Computed values

## monoclinic ZrO2 (P21/c), Sn on Zr's site, charge +1, spin 1/2, about C1 symmetry, nucleus: Zr with 7 O at 2.04 to 2.25 Å, 2.22 Å from the atom with the most spin
DD-PBE0 on HSE06 geometries results
remark: the isotropic part is numerically unsure by about 3 MHz; the isotropic part lacks core polarization
⁹¹Zr isotropic hyperfine coupling constant: 8.75 MHz

## ordered Hf$_{0.5}$Zr$_{0.5}$O$_{2}$ (Pc), C$_{O}$ center, polar orthorhombic phase, Hf and Zr in alternate (001) planes, charge -1, spin 1/2, on the O site with 2 Hf and 2 Zr at a mean 2.19 Å, about C1 symmetry, nucleus: Zr with 6 O at 2.04 to 2.32 Å and 1 C at 2.19 Å, 2.19 Å from the atom with the most spin
DD-PBE0 on HSE06 geometries results
remark: this charge is never the stable one; the isotropic part is numerically unsure by about 3 MHz; the isotropic part lacks core polarization
⁹¹Zr isotropic hyperfine coupling constant: -41.1 MHz

## ZrSiO$_{4}$ (I4$_{1}$/amd), V$_{Zr}$ center, charge -3, spin 1/2, about Cs symmetry, nucleus: Zr with 8 O at 2.10 to 2.31 Å, 4.22 Å from the atom with the most spin
DD-PBE0 on HSE06 geometries results
remark: this charge is never the stable one; the state is in doubt; the isotropic part is numerically unsure by about 3 MHz; the isotropic part lacks core polarization
⁹¹Zr isotropic hyperfine coupling constant: 0.92 MHz

## α-quartz SiO$_{2}$ (P3$_{2}$21), V$_{O}$-Zr$_{Si}$ complex, charge -1, spin 1/2, about C1 symmetry, nucleus: Zr with 3 O at 1.98 to 2.01 Å, part of the defect and with the most spin
PBEsol on HSE06 geometries results
remark: hardly checked against measurements for such a metal; much of the isotropic part may be the PAW potential's error; the isotropic part is numerically unsure by about 3 MHz; the orbital term is left out, and may be large; the isotropic part lacks core polarization
⁹¹Zr isotropic hyperfine coupling constant: 24.2 MHz